Simulation summary

r2SCAN+SOC run on Mg2LaPd2 (I4/mmm), (100) surface, 10.3 Å film finished: E_vac − EF = 3.5 eV